ωB97M-V/C-PCM//B3LYP-D4 predicts that the oxidative attack of H2O2 on the Al–Sb bond of the Al(OH)2(H2O)–SbH2 cluster model of AlSb in water (3 further explicit waters, etchant at 1 mol/L, multistep oxidation) (remark: this method missed its lab check; includes the metal's uptake of water; the metal may hold too few waters) has a relative Gibbs energy of the pre-reactive complex (25 °C, separated reactants as zero) of -13.4 kJ mol⁻¹, a G_rel of the 1st TS (forming Al–O bond, 25 °C, zero at separated reactants) of 3.5 kJ mol⁻¹, a Gibbs free energy of the first intermediate (bond intact, new non-water ligand on the metal) relative to the separated reactants at 25 °C of -2.4 kJ mol⁻¹, a relative Gibbs energy of TS2 (3 H transfers, 25 °C, separated reactants = 0) of 24.2 kJ mol⁻¹, a G(INT2) − G(separated reactants) at 25 °C (bond intact, new non-aqua ligand on the metal) of -11.7 kJ mol⁻¹ and a Gibbs energy of the third transition state relative to the separated reactants (Sb-O forms, Al-Sb breaks, O-O breaks and H transfer, 25 °C) of 44.6 kJ/mol.
r2SCAN predicts that an O atom (bonded to 1 In and 2 Ga; 3.59 Å from the defect) at interstitial H (charge -1; as a hydroxyl; nearest metals Ga at 2.5 Å, In at 2.8 Å, Zn at 2.8 Å, Zn at 3.2 Å and Ga at 3.3 Å) in In-Ga-Zn oxide (amorphous, 3:1:2 metal atomic ratio) (remark: such values missed their lab check; a learned potential made the glass; it may ionize in a larger cell; metals trap two of the electrons, and in HSE06 such forms are almost never as stable as charge +1) has a nuclear quadrupole coupling constant C_Q of ¹⁷O of 3.94 MHz and a quadrupolar asymmetry parameter ηQ of 0.42.
ωB97M-V//ωB97X-D3(BJ) gives gaseous CH3OCFCF2CF3 (remark: not checked against measurements) an AEA of 1.63 eV.
PBEsol predicts that wurtzite GaN with 8.33% Sr and 8.33% Zr on the cation sublattice (stress-free, one quasi-random Ga40Sr4Zr4N48 cell, uniform polarization reversal through the layered hexagonal structure) (remark: not checked against measurements) has a ferroelectric switching energy barrier of 353.7 meV per formula unit, a ΔE(reversed − initial), same dopant site occupancy of 19.0 meV per formula unit and a half of the polarisation reversal 2P_s along the c-axis of 122.7 μC/cm2.
LAK on r2SCAN geometries gives a Ga atom (bonded to 4 O; 3.12 Å from the defect) at an O vacancy holding two H (charge 0; as two H on metals; the missing O was bonded to 2 In and 2 Zn; nearest metals Zn at 1.8 Å, Zn at 2.0 Å, In at 2.2 Å, Ga at 3.4 Å and Ga at 3.5 Å) in a-InGaZnO4 (cooling rate 270 K/ps) (remark: such values missed their lab check; a learned potential made the glass; includes a lasting rearrangement of the glass) a ⁷¹Ga QCC (C_Q) of 15.4 MHz.
r2SCAN with HSE06 band edges predicts that W_Al in monoclinic Al7GaN8 in Cm (an ordered alloy, on the 4b site with 4 N neighbours at a mean 1.89 Å, in the growth that favours it most, with chemical potentials relative to the elements of 0 eV for W and -2.23 eV for Al) (remark: not checked against measurements) has a formation energy at the VBM for charge state +2 of -1.94 eV, a formation energy at the VBM for charge state +1 of 0.36 eV, a formation energy at the VBM for charge state 0 of 4.36 eV, a formation energy at the VBM for charge state -1 of 9.27 eV, a formation energy at the VBM for charge state -2 of 14.28 eV and a formation energy for EF in the middle of the band gap of 2.97 eV.
ωB97X-D3(BJ) predicts that the gas-phase reaction MoOCl4 + cyclo[OSiH2OSiH2OSiH2OSiH2] → MoO(OSiH2OSiH2OSiH2OSiH2Cl)Cl3 (second reactant: a molecular model of a siloxane ring of four Si; surface modeled: silica) has an internuclear separation of the reacting Mo–Cl bond in the first reactant of 2.27 angstrom, a MBO(Mo–Cl) for the reacting bond in the first reactant of 1.09, a Mo Hirshfeld charge (first reactant) of 0.82 e, a reacting Si-O bond distance in reactant 2 of 1.63 angstrom, a Mayer bond order of the reacting Si-O bond in the second reactant of 1.12 and a Hirshfeld charge q(Si) at the reaction centre of the second reactant of 0.5 e.
HSE06-D3//r2SCAN+rVV10 predicts that Hf(NEt2)4 adsorbed on amorphous HfO2 with 6.7 OH per nm² (coverage 0.42 per nm², reacted: HfC16H41N4 (with H from the surface, on O)) (remark: not checked against measurements; one small patch, and a learned potential made the glass; other products may be lower) has a reactive adsorption energy E_ads vs. gas-phase adsorbate (more negative = stronger binding) of -2.29 eV.
r2SCAN predicts that an O atom (bonded to 1 In, 1 Ga and 1 Zn at 1.80 to 2.02 Å) in In-Ga-Zn oxide (amorphous, 1:3:6 metal atomic ratio) (defect-free, quenched sample 3) (remark: such values missed their lab check; a learned potential made the glass) has a nuclear quadrupole coupling constant C_Q of ¹⁷O of 4.17 MHz and a quadrupolar asymmetry parameter ηQ of 0.33.
r2SCAN gives In on Ta's site in Ta3N5 in Cmcm (on the 8f site with 6 N neighbours at a mean 2.09 Å) (remark: this charge state isn't settled) a shortest In–N bond length, q = +4 of 2.05 angstrom, a magnitude of the In displacement from its lattice site for defect charge +4 of 0.20 angstrom, a shortest In–N bond length, q = -2 of 2.05 angstrom and a magnitude of the In displacement from its lattice site for defect charge -2 of 0.09 angstrom.
PBE0-D3(BJ)//ωB97X-D3(BJ) predicts that gaseous SnHI2 (name: hydridodiiodotin) (remark: not checked against measurements; probably a little low, as the bonds to iodine come out too short) has a vertical electron affinity (VEA) of 2.48 eV and an E(neutral) − E(anion) at the anion's equilibrium geometry of 3.47 eV.
RPBE predicts that Cu_Ni at the (011) twin boundary of MnP-type NiSi (one solute atom per 0.66 nm²) (remark: not checked against measurements) has a ΔW_sep per solute atom (Rice-Wang), solute at the most stable site of either fracture surface, negative for embrittlement of -0.15 eV.
r2SCAN+rVV10//rev-vdW-DF2 gives SiH3Cl_ads → SiH3_ads + Cl_ads on silicon-terminated Mo3Si(110) (remark: not checked against measurements) a ΔE_rxn (species adsorbed separately) of 0.09 eV.
HISS predicts that Nb_Si in zinc-blende SiGe in F-43m (an ordered alloy, net spin 0 μB at charge +1 and 1 μB at charge 0) (remark: one charge would lose its carrier to a band; such values missed their lab check) has a vertical transition energy for radiative electron capture, initial charge state +1 of 0.79 eV and a vertical photoionization energy for hole emission from charge state +1 of 0.57 eV.
r2SCAN with semicore states gives an O atom (bonded to 3 In at 2.09 to 2.10 Å) in In-Ga-Zn oxide (amorphous, 5:1:6 metal atomic ratio) (defect-free, quenched sample 3) (remark: such values missed their lab check; a learned potential made the glass) a nuclear quadrupole coupling constant C_Q of ¹⁷O of 4.65 MHz.
r2SCAN+rVV10 predicts that monoclinic (P21/c) Hf0.5Zr0.5O2 with Zn on 3.12% of the cation sites and compensating vacancies on 1.56% of the O sites (clamped to the polar phase's (001) plane at +2% biaxial strain, in its own lowest orientation, one quasi-random Zr16Hf15ZnO63 cell) (remark: not checked against measurements) has an average clamped static dielectric constant of 18.3, a static permittivity normal to the film at fixed strain, with its long axis in the film's plane and its twofold axis in the film's plane of 20.5, a tr(ε∞)/3 of 4.68, a lowest principal static dielectric constant at constant strain of 15.5, a median principal value of the static relative permittivity tensor, constant strain of 18.7 and a greatest principal value of the static relative permittivity tensor at zero strain change of 20.6.
ωB97M-V//ωB97X-D3(BJ) gives the gas-phase dissociative electron attachment e⁻ + NiCl2(cod) → NiCl(cod) + Cl⁻ (cod: 1,5-cyclooctadiene) (remark: not checked against measurements) a thermochemical threshold at 0 K of -0.83 eV.
LAK on r2SCAN geometries predicts that Te-substituted Si3Ge (P-4m2, 4.17% of the Si sublattice, dopant concentration 1.5×10²¹ cm⁻³) (ordered alloy, periodic array of neutral dopants, site beside 2 Si and 2 Ge, at the undoped r2SCAN lattice, site symmetry mm2, no spin-orbit coupling) (remark: the same calculation in HSE06 missed its lab check; another form is close in energy, and other methods may prefer it) has a theoretical electron-induced band gap change in the pristine host (jellium model, equal carrier density) of -0.006 eV.
scalar-relativistic Hartree-Fock predicts that a neutral Ru atom interacting with a neutral Lu atom in vacuum (lowest electronic state found, head-on collision, by centre-of-mass energy) (remark: not checked against measurements) has a distance of closest approach r0 at E = 3000 eV of 0.522 angstrom.
r2SCAN+rVV10 gives cubic zinc-blende GaN with 8.33% of the cations substituted by Ca and 4.17% by Ta (stress-free, one quasi-random Ga42Ca4Ta2N48 cell) a volume/cation of 23.80 Å3.
HSE06-D3(BJ)//r2SCAN+rVV10 gives the reaction GaCl3(py)* + 3 H* (on O) → Ga vacancy holding 3 H + GaCl3(py)(g) (py = pyridine) at a top Ga atom (originally bonded to 3 O) on bare β-Ga2O3(010) (1.37 nm² cell) (remark: not checked against measurements; a state may be metastable; the surface is metastable, as it has a lower form) an E_des(etch product) of 3.12 eV.
PBE0-D3(BJ) on r2SCAN+rVV10 geometries gives the reaction P=O + HF → P(F)-OH of one molecule with one P=O bond in BPSG dielectric containing three boron and two phosphorus atoms per 14 silicon atoms (represented by Si28B6P4O75) (at the bond with the lowest transition state found) (remark: barely checked against measurements; the glass is a bond-switching model; probably about 0.2 eV too low, to judge by coupled cluster on molecules) a barrier height from the molecule's lowest-energy configuration adjacent to the bond of 0.58 eV.
PBE0-D3(BJ) on r2SCAN+rVV10 geometries predicts that one Ar atom in hydrogenated amorphous silicon carbonitride (a-SiCN:H, 21 at.% H, Si46N32C26H28 cell) (at one cell's lowest site, centred 2.52 Å from the nearest atom of the undisturbed glass, closest contact Ar to H 2.58 Å) (remark: not checked against measurements; the glass is a bond-switching model) has a ΔE_sol (free gas → dissolved state, negative if exothermic) of -0.16 eV.
ωB97X-D3(BJ) gives the reactant adduct in the vapor-phase ligand-exchange step RhCl(CO)2 + BH3 → RhH(CO)2 + BH2Cl (singlet) an entropy change from the isolated reactants at 298 K and 1 bar of -148.2 J/(mol K), a Rh–B bond length (additional bond between the reactants) of 2.03 angstrom, a Mayer bond index of the additional Rh–B bond joining the two reactants of 0.88 and a net Hirshfeld charge on the first reactant moiety of 0.15 e.
r2SCAN+rVV10 gives the clean rutile TiO2(110) surface after O → 2 Cl exchange at 7.8 O sites per nm² (1.15 nm² cell) (remark: a rebuilt layer, which a real surface needn't reach; from a provisional projection; sensitive to the slab's thickness) an arithmetic mean of the Cl-Ti ICOHP over added Cl atoms bonded to 1 Ti of -4.85 eV and a mean ICOBI per Cl–Ti bond, added Cl with 1 Ti neighbors of 1.09.
optB88-vdW//rev-vdW-DF2 gives CH2N(ads) → HCN(ads) + H(ads) on Si-terminated PtSi(011) (axes b < a < c) (remark: not checked against measurements) a ΔE_rxn (species adsorbed separately) of 0.15 eV.
optB88-vdW//rev-vdW-DF2 gives the reaction SiI4* → SiI3* + I* on Si-terminated NiSi2(111) (remark: the same calculation in rev-vdW-DF2 missed its lab check) a saddle-point energy with respect to the gaseous reactant of -1.06 eV.
transition-state theory on rev-vdW-DF2//r2SCAN+rVV10 gives Mo(CO)6 adsorbed on a full inhibitor layer of aniline (bound by aniline + OH* → C6H6N* + H2O; 4.5 per nm²), less one molecule per cell, on amorphous Al2O3 with 7.2 OH per nm² (1.11 nm² cell) (remark: not checked against measurements; one patch of a glass that a learned potential made; the slab has a lower form; with estimated vibrations) a lg(k_des/s⁻¹), molecular desorption, T = 150 °C of 12.8.
B2GP-PLYP-D3(BJ)//ωB97X-D3(BJ) predicts that the gas-phase ion-pair formation e⁻ + Al(vinyl)Cl2 → Al(vinyl)Cl⁺ + Cl⁻ + e⁻ (remark: not checked against measurements) has a thermochemical threshold at 0 K of 8.50 eV.
binary-encounter-Bethe (BEB) theory on Hartree-Fock orbitals with an ωB97M-V threshold gives gaseous TiF4 (name: titanium tetrafluoride) (remark: not checked against measurements; Hartree-Fock's electronic state may differ from DFT's) a total electron-impact ionization cross section at 500 eV of 4.20 Å² and a total electron-impact ionization cross section at 1000 eV of 2.71 Å².
HSE06 (relaxed in HSE06) predicts that substitutional Cl at the O site in a-InGaZnO with In:Ga:Zn = 2:1:2 (Fermi level at the conduction band minimum, against ½Cl2 and ½O2) (remark: a learned potential made the glass; not checked against measurements) has a σ(E_f) over sites, q = +1 of 0.41 eV.
transition-state theory on optB88-vdW//r2SCAN+rVV10 (no better than guessing on published processes) predicts that the initial uptake of MoO2Cl2 with no inhibitor on bare cobalt(0001) versus amorphous HfO2, OH coverage 6.7 nm⁻² (precursor at 10 Pa) (remark: r2SCAN+rVV10 missed its lab check on sticking probabilities; first steps on ideal surfaces, not a film's selectivity; one patch of a glass that a learned potential made; this approach missed its lab check on selectivity; uptake on Co(0001) may be too high) has a lg of the substrate-to-substrate uptake rate ratio, Co(0001) divided by HfO2, T = 250 °C of 0.0 and a lg of the substrate-to-substrate uptake rate ratio, Co(0001) divided by HfO2, T = 400 °C of 0.0.